{"compound": "K₂Pb₂Ti₂O₇", "space_group": "P3̄", "method": "DFT-r2SCAN", "electron effective mass m_n* (density of states) [m₀]": 1.1, "effective density of states at the conduction band edge at 300 K [cm^-3]": 3e+19, "energy separation between the two lowest conduction bands [eV]": 0.68, "hole effective mass [m₀]": 1.4, "m*_DOS,h [m₀]": 1.3, "effective valence band density of states (300 K) [cm^-3]": 3.7e+19}
{"compound": "CuMnOsO₆", "space_group": "P3̄1c", "method": "r²SCAN+U", "Fermi-level density of states g(E_F) in the presence of SOC [per eV per atom]": 0.37}